* monoclinic MoPdSe<sub>4</sub> (P2<sub>1</sub>/c): AM05 (remark: doubtful: it includes the strain energy of another functional's geometry) formation energy referenced to the Pbca phases of PdSe<sub>2</sub> and MoSe<sub>2</sub> -100.0 meV/atom